First-principles data

* BaHOBr (space group P63mc): HSE (remark: without LO-TO splitting) highest phonon wavenumber at q = 0 (without LO–TO splitting) 3802 1/cm